Simulation summary

Q: What does r2SCAN give for S incorporated on the Se sublattice (site 2 of 2) in BiSc₄AsSe₂ (P2/m, No. 10) (site fraction 1/8)?
A: The a-axis length is 6.827 angstrom, the b lattice parameter is 3.934 angstrom, the lattice constant c is 6.905 angstrom, the ⟨d_NN⟩ (dopant site, 6-fold coordination) is 2.606 angstrom and the per-atom volume change ΔV/V_0 is -0.962 %.

Task: estimate the r2SCAN result for AuPd₄Ba₂Ge₃ (P-4m2, No. 115).
Answer: a-axis length 4.508 angstrom and lattice constant c 10.51 angstrom